{"compound": "ZrAgGa", "space_group": "Amm2", "method": "PBEsol", "remark": "doubtful: it relaxed to a cell whose proportions differ from the given one's by over 8%", "density of states within about 0.4 eV of the Fermi level [states/eV per atom]": 0.621, "highest zone-centre vibration of the computed cell [cm⁻¹]": 230.9}
{"compound": "As2 In4 N1 Sb1", "space_group": "Pm", "method": "PBEsol", "density of states within about 0.4 eV of the Fermi level [states/eV per atom]": 0.143, "highest zone-centre vibration of the computed cell [cm⁻¹]": 461.8, "energy of mixing from In4NAs3 and In4NSb3 in the Pmm2 structure [meV/atom]": 17.94}
{"compound": "Lu1 Ru1", "space_group": "Pm-3m", "method": "PBEsol", "density of states within about 0.4 eV of the Fermi level [states/eV per atom]": 1.001, "shear modulus (Hill average) [GPa]": 58.20, "Young's modulus (Hill average) [GPa]": 153.5, "elastic constant C11 [GPa]": 233.6, "elastic constant C12 [GPa]": 94.61, "elastic constant C44 [GPa]": 51.69}
{"compound": "Ca2 Co1 N2 Ni1", "space_group": "Pmmm", "method": "HSE06", "density of states within about 0.4 eV of the Fermi level [states/eV per atom]": 0.329}